Simulation summary

formula; symmetry; system; theory; remark; result
gaseous HfF4(NMe3); -; name: tetrafluoro(trimethylamine)hafnium; binary-encounter-Bethe (BEB) theory on G0W0 levels//ωB97X-D3(BJ); not checked against measurements; "total electron-impact ionization cross section at 100 eV 18.7 Å²; total electron-impact ionization cross section at 200 eV 16.2 Å²; total electron-impact ionization cross section at 500 eV 10.2 Å²; total electron-impact ionization cross section at 1000 eV 6.34 Å²"
wurtzite GaN; P63mc; B on Ga's site next to interstitial Be, charge +1, spin 1/2, about Cs symmetry, nucleus: Ga with 4 N at 1.93 to 1.95 Å, 4.81 Å from the atom with the most spin, mean of 2 alike; PBEsol on HSE06 geometries; "this charge is never the stable one; the isotropic part lacks core polarization"; "isotropic ⁶⁹Ga hyperfine coupling a 57.5 MHz; axial ⁶⁹Ga hyperfine coupling b (A∥ = a + 2b) 2.07 MHz"
WCl₅ on an unpassivated Si₀.₅Ge₀.₅(100) film surface, buckled dimers, primitive (2×2) reconstruction; -; coverage 0.82 per nm², intact; r2SCAN+rVV10; "distant slab atoms move, so it may depend on the cell's size; one random arrangement of the alloy; at best metastable, as a reacted form is lower in r2SCAN+rVV10"; "deformation energy of the surface 1.66 eV; deformation energy of the adsorbate 3.62 eV; interaction energy of the deformed adsorbate and surface -7.77 eV; nonlocal dispersion term of the adsorption energy -0.54 eV; zero-point energy change on adsorption 0.02 eV; highest harmonic wavenumber of the adsorbate 414 cm-1"
TaN; P-62m; S migration by the interstitial mechanism, at rest S takes a site of N and pushes that atom out, in the fastest direction, along [001], under 1 bar each of H2S and H2, as if the solution stayed dilute and no compound formed; PBEsol + harmonic transition-state theory on rescaled r2SCAN geometries and vibrations; "not checked against measurements; the small cell strains the interstitial, raising its energy; the small cell strains the saddle, raising its energy; one saddle of the network is mostly a move of host atoms, with an assumed prefactor; a lower path may have been missed"; "log10 of the permeability in atoms/(m s) (100 °C) -99.7; log10 of the permeability in atoms/(m s) (400 °C) -46.8; log10 of the permeability in atoms/(m s) (800 °C) -22.2"
monoclinic HfO₂; P2₁/c; Si–Si defect pair (SiHf–SiHf), net spin 0 μB at charge 0 and 1 μB at charge -1; HISS; "one charge is never the lowest (negative U); one vibration describes it poorly; from an extrapolated curve; such barriers missed their lab check, and real ones can be far lower"; "classical capture barrier from the configuration-coordinate curves (electron capture at charge 0) 0.60 eV; Marcus capture barrier (electron capture at charge 0) 0.29 eV"
diffusion of Pd along the Cu(111)–Ru(0001) coincidence boundary; -; matched at 13:12 surface cells, rotated by 16.1°, Ru strained by -2.7% and -2.7%; RPBE; "the same calculation in r2SCAN missed its lab check; an idealized interface"; "activation energy including any defect formation (along [-101]) 1.53 eV; activation energy including any defect formation (along [1-21]) 1.53 eV; activation energy in the easiest direction minus the bulk's -0.29 eV; activation energy in the easiest direction minus the bulk's, plus the segregation energy -0.31 eV"
polar Pca2₁ phase of HfO₂ with 6.25 cat.% Er and compensating vacancies on 1.56% of O sites; -; (111) film at -2% biaxial strain, one quasi-random Hf30Er2O63 cell, uniform polarization reversal through the tetragonal structure; DFT (LDA); "the same calculation in r2SCAN+rVV10 missed its lab check; real films switch at far lower fields"; "intrinsic coercive field from the path's steepest slope (forward) 11.9 MV/cm; intrinsic coercive field from the path's steepest slope (backward) 10.4 MV/cm"
polar Pca2₁ phase of HfO₂ with 6.25 cat.% Y and compensating vacancies on 1.56% of O sites; -; clamped to the polar phase's (001) plane at +1% biaxial strain, in its own lowest orientation, one quasi-random Hf30Y2O63 cell; HSE06 on r2SCAN+rVV10 geometries; not checked against measurements; "highest filled level relative to the polar Pca21 film's (aligned at the anions) -0.01 eV; lowest empty level relative to the polar Pca21 film's (aligned at the anions) 0.02 eV"
otherwise clean GaAs(110) surface; -; reaction H* + H* → H2(g) (recombinative desorption) at two bonded surface atoms (Ga-H and N-H), 1.35 nm² cell; transition-state theory on rev-vdW-DF2//r2SCAN+rVV10; r2SCAN+rVV10 missed its lab check on barriers; "log10 of the rate constant of crossing the barrier in s⁻¹ (400 °C) 0.0; log10 of the rate constant of crossing the barrier in s⁻¹ (550 °C) 2.4; log10 of the rate constant of crossing the barrier in s⁻¹ (700 °C) 4.1"
Sn–O bond cleavage in Sn(OH)F₂-OSn(OH)₃ (a cluster model of SnO₂) by F⁻ in aqueous solution; -; 3 further explicit waters, etchant at 1 mol/L, a path on which the metal first binds the new group; PBE0-D3(BJ)/SMD//B3LYP-D4; "this method missed its lab check; the vibrations don't confirm a saddle; includes the metal's uptake of water; the metal may hold too few waters; forms with a further bridge, which can be much lower, were left out"; Gibbs energy of the first transition state relative to the separated reactants (Sn-F forms and H transfer, 25 °C) -83.9 kJ/mol
zinc blende Zn₀.₆₇Mg₀.₃₃O doped with Sc on 12.5% of cation sites, charge-compensated by cation vacancies on 6.25% of cation sites; -; stress-free, one quasi-random Zn23Mg16Sc6O48 cell; r2SCAN+rVV10; not checked against measurements; lattice constant a 4.562 Å
aqueous conversion of [Mn(C3H2O4)(H2O)4]⁺ (octahedral, quintet, ligand bound by 2 carboxyl O) to [Mn(C3H3O4)(OH)(H2O)4]⁺ (octahedral, quintet, ligand bound by 1 carboxyl O, protonated at carboxyl O); -; "balanced by liquid water; ligand, in any protonation state: malonate"; LC-ωPBE-D3(BJ)/SMD//B3LYP-D4 with no outer waters; not checked against measurements; standard Gibbs energy change at 25 °C 29.6 kJ/mol
gaseous PH2(OiPr); -; name: isopropoxyphosphine; G0W0@ωB97X-D3(BJ)//ωB97X-D3(BJ); -; "binding energy of occupied level 7 (counted from the highest, with levels of like energy grouped) 14.1 eV; binding energy of occupied level 8 (counted from the highest, with levels of like energy grouped) 15.5 eV; binding energy of occupied level 9 (counted from the highest, with levels of like energy grouped) 15.9 eV; binding energy of occupied level 10 (counted from the highest, with levels of like energy grouped) 16.8 eV; binding energy of occupied level 11 (counted from the highest, with levels of like energy grouped) 19.5 eV"
(1 1 1)-oriented Ga1 P1 surface; F4̄3m; 18.9 Å slab, relaxed in the 1×1 cell, cut between atomic planes 2.36 Å apart, with Ga outermost on one side and P on the other, on the side cut with P outermost, for the outermost P atom; DFT (r2SCAN); may depend on the slab's thickness; "outward displacement from the bulk site -0.06 Å; lateral displacement from the bulk site 0.00 Å; Bader charge -0.72 e; shortest P-Ga distance 2.322 Å; atomic magnetic moment 0.14 μB"
AlN(101̄0) with each surface Al terminated by one F and each surface N by one H; -; etch step *NH + HI(g) → I (on 1 Al) + *NH-H (HI splitting its H-I bond), 0.93 nm² cell; RPBE//r2SCAN+rVV10; not checked against measurements; "adsorption energy before reaction (negative if bound) 0.06 eV; reaction energy (from the separated reactants to the product) 2.62 eV"
a-In–Ga–Zn–O with cation ratio In:Ga:Zn = 10:1:1; -; "Ga atom (bonded to 4 O; 2.86 Å from the defect) at interstitial H (charge -1; as a hydroxyl; nearest metals In at 2.5 Å, In at 2.7 Å, In at 2.8 Å, Ga at 2.8 Å and Ga at 2.9 Å)"; LAK on r2SCAN geometries; "such values missed their lab check; a learned potential made the glass; it may ionize in a larger cell; metals trap two of the electrons, and in HSE06 such forms are almost never as stable as charge +1"; quadrupole coupling C_Q of ⁷¹Ga 16.2 MHz
Mg_BV_N centre in freestanding single-layer hexagonal BN; -; -; r2SCAN+rVV10 + SOC; such values missed their lab check; "transition level above valence band (+1/0) -0.35 eV; transition level relative to the vacuum level (+1/0) -6.39 eV; transition level above valence band (0/-1) 3.86 eV; transition level relative to the vacuum level (0/-1) -2.18 eV"
m-ZrO₂; -; F–F defect pair (FO–FO), charge +1, spin 1/2, on the O site with 3 Zr at a mean 2.09 Å and the O site with 3 Zr at a mean 2.09 Å, about C1 symmetry, nucleus: F with 3 Zr at 2.20 to 2.29 Å and 1 O at 2.49 Å, part of the defect, 2.21 Å from the atom with the most spin; PBEsol on HSE06 geometries; -; net spin on the atom (in its Voronoi cell) 0.011 electrons
additional O atom in a-Ti₄₂C₁₇N₄₁; -; mean over cells; DFT (r2SCAN); "not checked against measurements; a most stable site has a host atom moved to another place, and a lower one may have been missed; a cell of the glass isn't fully settled; a learned potential made the glass"; zero-point correction to the solution energy at the most stable site (from triplet O2 gas) 0.03 eV
interstitial Ga in amorphous Al₃O₃N; -; mean over cells' lowest sites; DFT (r2SCAN); "not checked against measurements; a learned potential made the glass"; transition level above valence band (+3/+1) 1.46 eV
ordered Hf₀.₅Zr₀.₅O₂; Pc; Ti substitutional on Hf (TiHf), net spin 2 μB at charge +2 and 1 μB at charge +1; hybrid DFT (HSE06); "the same atoms are lower as another defect; the host itself traps this carrier about as well"; "transition level above valence band (+2/+1) 0.44 eV; transition level below conduction band (+2/+1) 5.18 eV"
α-quartz SiO₂; -; Cd substitutional on Si (CdSi), charge +2, spin 2, about C2 symmetry, nucleus: Si with 4 O at 1.60 to 1.63 Å, 3.44 Å from the atom with the most spin, mean of 2 alike; r2SCAN on HSE06 geometries; "a lower, rearranged state exists; the ground state is unsure"; net spin on the atom (in its Voronoi cell) -0.001 electrons
the reaction Si2Cl6* → 2 SiCl3* on Si-terminated NbSi2(10-12) precovered with 5.2 Br per nm²; -; 1.53 nm² cell; harmonic transition-state theory on optB88-vdW//rev-vdW-DF2; "the same calculation in rev-vdW-DF2 missed its lab check on clean surfaces' barriers; the surface itself rearranges; the barrier may be too low, as DFT didn't follow the whole path; may be too fast, as any rise to the separated fragments isn't counted"; "log10 of the forward rate constant in s⁻¹ (200 °C) -3.8; log10 of the forward rate constant in s⁻¹ (300 °C) -1.0; log10 of the forward rate constant in s⁻¹ (400 °C) 1.1"
reaction Ru(cymene)(tmm)* → Ru(cyclo[C(C(CH3)2)CHCHC(CH3)CHCH])(tmm)* + H* on Ru(0001) precovered with 1.9 tmm per nm²; -; 1.59 nm² cell, cymene: p-cymene, tmm: trimethylenemethane; optB88-vdW//rev-vdW-DF2; "the same calculation in rev-vdW-DF2 missed its lab check on clean surfaces' barriers; the barrier may be too high, as the path starts above the reactants' lowest state; any barrier to entering the layer is left out"; energy of the transition state relative to the gas-phase reactant 0.13 eV